Calculated properties

[DFT (PBEsol)] HfZrO4 in Cmmm: energy relative to the Pmmn structure = 30.29 meV/atom
[MACE-MPA-0 (machine-learned potential)] tetragonal ordered HgS0.5Te0.5 in P4/mmm: energy relative to the Pmmn structure = 42.14 meV/atom